Simulation summary

## CsK2P (Fm-3m)
LAK results
density: 3.04 g/cm^3
decomposition energy (negative if stable): 19 meV per atom

## ordered Na0.5Li1.5HgO2 (Pm), (10-1) face
r2SCAN meta-GGA results
γ_surf: 0.37 J/m²